Calculated properties

Within r2SCAN on r2SCAN+rVV10 geometries, the reaction Al-O + H2 → Al-H + H-O of one molecule with one Al-O bond in amorphous-phase HfAl$_{2}$O$_{5}$ (at one 1.79 Å bond picked as typical, with the attacked Al bonded to 4 O, and the leaving O to 2 Al and 2 Hf at angles of 107°, 109° and 110° to the bond) (remark: the same calculation in r2SCAN+rVV10 missed its lab check on reaction energies; a learned potential made the glass; other bonds change too; the search is unsure in glasses with a metal; the attacked bond doesn't fully break) is found to have an energy of reaction from the separated gas molecule and glass, negative when energetically favored of 2.12 eV.
Si-site Rh in Si$_{2}$CN$_{4}$ (silicon carbodiimide nitride) [Aea2, #41] was studied in G0W0 from r2SCAN + r2SCAN relaxation energies (remark: less sure for a partly filled d or f shell; the host's gap may be too narrow; not converged with the cell's size; not checked against measurements), where its (+/0) CTL above the VBM equals 1.47 eV, its (0/-) CTL above the VBM equals 2.77 eV and its (-/2-) CTL above the VBM equals 4.42 eV.
Within ωB97X-D3(BJ), the RuCl4 + HCOOH → Ru(HCOO)Cl3 + HCl protolysis transition state in the gas phase (triplet pathway) is found to have a r_H–Cl (forming bond) of 1.35 angstrom and a MBO of the forming H–Cl bond of 0.80.
Within B2GP-PLYP-D3(BJ)//ωB97X-D3(BJ), the gas-phase dissociative ionization e⁻ + NbPhCl4 → NbPhCl3 + Cl⁺ + 2 e⁻ (remark: not checked against measurements) is found to have a 0 K thermochemical limit for the reaction of 16.12 eV.
Within ωB97M-V/SMD//B3LYP-D4, the aqueous cleavage of the Ga-P bond of Ga(OH)2(H2O)-PH2 (a cluster model of GaP) by H3PO4 (1 further explicit water, etchant at 1 mol/L, a path on which the metal first binds the new group) (remark: this method missed its lab check; in ωB97M-V/SMD it lies below a neighboring minimum, so is no barrier from that side; includes the metal's uptake of water; the metal may hold too few waters) is found to have a Gibbs energy ΔG of the Ga–P bond-breaking transition state TS3 at 25 °C referenced to infinitely separated reactants of -30.0 kJ/mol.
a cluster of 6 Sb atoms on α-cristobalite SiO$_{2}$(101) terminated by 2.4 OSi(CH3)3 and 2.4 OH groups per square nanometer (lowest form found, unreacted with the surface) was studied in rev-vdW-DF2 (remark: the same calculation in r2SCAN+rVV10 missed its lab check; may include a change of the surface itself), where its average binding energy per atom of the supported cluster, free-atom reference (positive = bound) equals 2.47 eV, its E$_{frag}$ (4 + 2 atoms, fragments adsorbed) equals 1.14 eV and its E$_{frag}$ (3 + 3 atoms, fragments adsorbed) equals 2.64 eV.
Within HSE06 on r2SCAN geometries, interstitial Ag at the core of the 30° Shockley partial dislocation with Cd core atoms in CdTe (cadmium(II) telluride) [F$\bar{4}$3m, #216] (Burgers vector 1/6⟨112⟩, line along ⟨110⟩, glide plane (111), core structure: glide set, unreconstructed, one defect per 18.5 Å of line) (remark: the same calculation in r2SCAN missed its lab check in Si; only the best place tried, as it's hardly bound or is repelled; includes the potential of a charged line, which depends on the cell) is found to have a defect–dislocation binding energy for q = +1, positive for attraction of -0.18 eV.
Si_Hf near the interface of amorphous SiO$_{2}$ capped with orthorhombic Hf$_{0.5}$Zr$_{0.5}$O$_{2}$(100) (4.5 Å into the orthorhombic Hf0.5Zr0.5O2 from interface 1, at a site bonded to 7 O) was studied in DFT-HSE06 (remark: one site in one model; this method missed its lab check), where its spacing of the (q/q−1) and (q+1/q) charge transition levels, U_eff = ε(q/q−1) − ε(q+1/q), at q = -1 equals -0.34 eV.
Within RPBE//rev-vdW-DF2, Ta(CH$_{3}$)$_{2}$(NH)* → Ta(CH$_{3}$)$_{2}$* + NH* on the N-terminated ε-TaN(10$\bar{1}$1) surface (remark: the saddle has no imaginary mode on a rigid slab) is found to have an activation energy from the adsorbed reactant of 0.98 eV.
Within PBEsol on HSE06 geometries, substitutional Re in cubic diamond (carbon) (charge +1, spin 1, about Td symmetry) is found to have an integrated spin density summed over all C sites of 0.66 electrons and an integrated spin density summed over all Re sites of 1.34 electrons.
Within DFT-r2SCAN, an O atom (neighbours Ga at 1.91 Å (which has 5 O), Zn at 1.93 Å (4 O), Zn at 2.05 Å (4 O), Zn at 2.08 Å (4 O); 2.76 Å from the defect) at interstitial H (charge -1; as H on metal; nearest metals Zn at 1.6 Å, Ga at 2.6 Å, Zn at 2.7 Å, Zn at 3.0 Å and Ga at 3.0 Å) in amorphous Ga-Zn oxide (Ga:Zn = 1:5) (remark: such values missed their lab check; a learned potential made the glass; usually not the lowest form at this charge; includes a lasting rearrangement of the glass; the sign means little, as η is near 1) is found to have an oxygen-17 quadrupolar coupling C_Q of 2.20 MHz and an asymmetry parameter of the nuclear quadrupole interaction of 0.98.
Interstitial Co in α-Al2O3 [R-3c] (charge +1, spin 1, about S6 symmetry) was studied in r2SCAN on HSE06 geometries, where its integrated spin density summed over all Al sites equals -0.02 electrons, its integrated spin density summed over all Co sites equals 1.81 electrons and its integrated spin density summed over all O sites equals 0.21 electrons.
Within optB88-vdW//rev-vdW-DF2, the reaction Sc(N(CH3)2)3(g) + 1/2 Si2H6(g) → ScSi(s) + 3 CH3NCH2(g) + 3 H2(g) (remark: this method missed its lab check, putting depositions too far uphill) is found to have an electronic energy of reaction of 2.72 eV, a ΔG$_{rxn}$ (200 °C, each gas at 1 bar) of -0.56 eV, a ΔG$_{rxn}$ (300 °C, each gas at 1 bar) of -1.14 eV and a ΔG$_{rxn}$ (400 °C, each gas at 1 bar) of -1.72 eV.
gaseous WF2(OH) (name: difluoro(hydroxo)tungsten) was studied in binary-encounter-Bethe (BEB) theory on G0W0 levels//ωB97X-D3(BJ) (remark: not checked against measurements; a ground state's spin is unsure), where its peak total electron-impact ionisation cross-section equals 9.65 Å² and its electron energy at which the ionization cross section peaks equals 93 eV.
The recoil ejection of HfF from the surface of reconstructed, initially unterminated m-HfO$_{2}$(001) with 2 F substituting for each O (0.9 per nm²) (kick along the outward normal to the group HfF as a whole with ligands that it shared with its neighbours, which has 6 Hf-O and 1 F-Hf bonds to the surface and whose Hf lies 1.42 Å below the highest atom, 1.06 nm² cell at 0 K) was studied in HSE06 on r2SCAN geometries (remark: not checked against measurements), where its energy to remove a neutral HfF fragment to infinity without any relaxation equals 22.94 eV.
SiH$_{3}$ on Si-terminated tetragonal WSi$_{2}$(112) in the presence of preadsorbed fluorine (16.9 × 10¹⁴ atoms/cm²) (1.24 nm² cell) was studied in rev-vdW-DF2 (remark: the surface itself rearranges; the layer rearranges into a higher form than its reference, and a lower one may exist; the layer has a lower arrangement that the search missed; may include a further rebuilding of the surface), where its minimum Si(ads)-Si(surf) bond distance equals 2.36 angstrom and its intra-adsorbate Si–H bond length equals 1.49 angstrom.
CH$_{4}$ on Al-terminated NiAl(100) was studied in rev-vdW-DF2, where its adsorption zero-point energy difference, adsorbed minus free state equals 0.02 eV, its net charge of the adsorbed species by Bader analysis equals -0.04 e, its adsorption-induced work function shift Δφ for a surface area of 1.0 nm² per adsorbate equals -0.05 eV and its largest harmonic frequency of the adsorbed species equals 3054 cm⁻¹.
Within RPBE//rev-vdW-DF2, the reaction Co(tmeda)Cl2* → Co(tmeda)Cl* + Cl* on Si-terminated CoSi2(111) precovered with 2.7 N(CH3)2 per nm² (1.49 nm² cell, tmeda: tetramethylethylenediamine) (remark: the clean surface was searched harder than the layer; only an estimate, as no saddle converged; it binds differently on the clean surface) is found to have a transition-state energy relative to that on the clean surface, both referenced to the gas phase of 1.31 eV.
HI adsorbed on Mo(110) precovered with 1.1 PhMe per nm² (1.75 nm² cell) was studied in optB88-vdW//rev-vdW-DF2 (remark: the same calculation in rev-vdW-DF2 missed its lab check on clean surfaces), where its E$_{ad}$ (negative = bound) equals -0.84 eV.
Within DFT-r2SCAN, Ni at the Σ13 (431)[-111] symmetric tilt grain boundary in fcc Cu (substituting for Cu 1.2 Å from the boundary plane, one solute atom per 0.98 nm²) (remark: this method missed its lab check) is found to have a segregation energy relative to a substitutional site in bulk Cu (negative = favorable segregation) of 0.05 eV.
the pre-reaction complex of the gas-phase protolysis YCl$_{3}$ + H$_{2}$O$_{2}$ → Y(OOH)Cl$_{2}$ + HCl (singlet) was studied in ωB97X-D3(BJ), where its distance between the H and Cl atoms that become bonded in the reaction equals 2.62 angstrom and its H-Cl Mayer bond order (bond formed by the reaction) equals 0.04.
An O atom (bonded to 1 In and 2 Ga; 2.60 Å from the defect) at interstitial H (charge +1; as a hydroxyl; nearest metals Ga at 2.7 Å, Ga at 2.7 Å, In at 2.8 Å, In at 2.8 Å and In at 3.0 Å) in a-In–Ga–Zn–O with cation ratio In:Ga:Zn = 4:1:1 was studied in DFT-r2SCAN (remark: such values missed their lab check; a learned potential made the glass), where its oxygen-17 quadrupolar coupling C_Q equals 5.76 MHz and its asymmetry parameter of the nuclear quadrupole interaction equals 0.64.
Within B3LYP-D4/C-PCM, the first transition state in the aqueous oxidation of the Si-H bond of Si(SiH3)2(OH)-H (a cluster model of silicon) by H2SO5 (3 further explicit waters, etchant at 1 mol/L, its parts already together, multistep oxidation; at this point: Si-O forms and 2 H transfers) is found to have a length of the Si–H bond to the leaving group of 1.479 angstrom, an absolute value of the imaginary frequency of 36 cm⁻¹, a length of the partially formed Si-O bond of 3.214 angstrom and a ∠(incoming group···central atom–leaving group) of 78 °.
An O atom (neighbours Ga at 1.86 Å (which has 4 O), Zn at 1.88 Å (4 O), Zn at 2.00 Å (4 O)) in amorphous gallium-zinc oxide (1:2 Ga:Zn) (defect-free, quenched sample 2, 1 eV broadening, energy scale calibrated to ZnO's measured peak) was studied in r2SCAN with half a core hole (remark: such values missed their lab check; a learned potential made the glass), where its O K-edge onset energy (σ = 0.25 Mb) equals 532.35 eV, its O K-edge absorption centroid position in the 528–548 eV window equals 538.90 eV, its 1st peak energy in O K-XANES (of 2 peaks) equals 536.5 eV and its absorption peak position E$_{peak}$ at the O K edge (peak 2 of 2) equals 543.0 eV.